Simulation summary

According to HSE06 on r²SCAN geometries, an O atom (bonded to 2 In and 1 Ga; to 1 In and 2 Ga without the defect; 1.96 Å from the defect) at an O vacancy (charge +2; the missing O was bonded to 2 In, 1 Ga and 1 Zn; nearest metals Zn at 1.9 Å, Ga at 2.0 Å, In at 2.3 Å, In at 3.1 Å and In at 3.6 Å) in amorphous InGaZnO$_{4}$ with a low mass density of 5.24 g cm⁻³ (remark: such values missed their lab check; a learned potential made the glass; includes a lasting rearrangement of the glass) has an electric quadrupole coupling constant C_Q of the O-17 nucleus of 4.68 MHz.
According to HISS, an interstitial N2 molecule in amorphous In2O3 (at a site beside a void where it rests at charge 0 as an N2 molecule, with N bonded to In at 2.60 Å, and N bonded to no metal, Fermi level at the conduction band minimum, against N2 gas) (remark: a learned potential made the glass; not checked against measurements; without dispersion; one site in one model) has a formation energy in charge state 0 of 1.65 eV.